DFT results

DFT-r2SCAN run on Sc3ZnAl3Si2 [P-62m, #189] finished: real relative permittivity (n² − k²) at 633 nm = 7.5, imaginary permittivity ε″ at 633 nm = 23
DFT-r2SCAN run on YRhZn [Cmcm, #63] finished: number of 4d electrons per yttrium atom in filled states = 2.1, centroid of the occupied Y 4d PDOS (EF = 0) = -2.26 eV, number of 4d electrons per rhodium atom in filled states = 8.6, centroid of the occupied Rh 4d PDOS (EF = 0) = -2.38 eV, number of 3d electrons per zinc atom in filled states = 10, centroid of the occupied Zn 3d PDOS (EF = 0) = -7.32 eV
DFT-r2SCAN run on DyCo3B2 [P6/mmm, #191] finished: mean atoms-in-molecules (AIM) basin volume for Dy = 13.9 Å³, mean atoms-in-molecules (AIM) basin volume for Co = 11.1 Å³, mean atoms-in-molecules (AIM) basin volume for B = 8.4 Å³
r2SCAN shifted to the HSE06 gap run on KZn4P3 [R-3m] finished: calculated optical absorption onset relative to Eg = 1.01 eV, direct absorption onset at α = 10 μm⁻¹ = 2.38 eV, direct absorption coefficient at 589 nm = 0.55 per μm, η_max of an ideal 0.5 μm thick solar cell (direct transitions only) = 13.3 %